First-principles data

Task: estimate the optB88-vdW result for the (010) surface of Mo2N3 (Cm) (8.5 Å film) (remark: doubtful: it includes the strain energy of another functional's geometry).
Answer: surface energy 2.55 J m-2

Q: What does DFT-r2SCAN give for a (010) slab of CoNiGe2 (Pmn21) (15.9 Å thick layer)?
A: The surface energy is 2.40 J m-2.

Q: What does r2SCAN+D3(BJ) give for tin-site antimony in ZrSnS2Se2 (C2/m) (1/6 substitution)?
A: The substitution energy E_sub is 0.52 eV.

Q: What does HSE06+D3(BJ) give for a 2D form of ordered SnS1.5Te0.5 (Pmc21) (1L) (remark: doubtful: it includes the strain energy of another functional's geometry)?
A: The enthalpy of formation is -0.33 eV/atom.

Q: What does DFT-r2SCAN give for the (100) surface of LaAgOSe (P4/nmm) (8.2 Å film)?
A: The calculated energy gap is 1.36 eV.

Task: estimate the DFT-HSE06 result for a (010) slab of La3Ni4Ga2 (C2/m) (4.2 Å thick layer) (remark: doubtful: it includes the strain energy of another functional's geometry).
Answer: surface energy 1.12 J m-2

Task: estimate the DFT-r2SCAN result for selenium-site iodine (next to 2 Ca and 4 La) in CaLa3Se4 (Cmmm) (1/16 substitution).
Answer: substitution energy E_sub 2.09 eV

Q: What does BEEF-vdW give for sulfur-site phosphorus in Y6ZnTe3S2 (C2/m) (1/6 substitution)?
A: The electronic DOS in a window of about ±0.4 eV centered on the Fermi energy is 0.439 states/eV per atom.

Task: estimate the DFT-PBEsol result for calcium-site zirconium in CaRuNiSi2 (I-4m2) (1/5 substitution).
Answer: electronic DOS in a window of about ±0.4 eV centered on the Fermi energy 0.450 states/eV per atom

Q: What does DFT-HSE06 give for a (11-20) slab of TaW4Mo (P-3m1) (11.2 Å thick layer)?
A: The electronic DOS in a window of about ±0.2 eV centered on the Fermi energy is 0.480 states/eV per atom.

Task: estimate the DFT-HSE06 result for Fe8NiGa3 (P-1) (pair in the middle configuration) (remark: doubtful: it includes the strain energy of another functional's geometry).
Answer: defect pairing energy (negative when pairing is favourable) -0.675 eV

Q: What does PET-OMat-S (machine-learned potential) give for Rh3Cu (I4/mmm)?
A: The volume is 13.6 Å3/atom.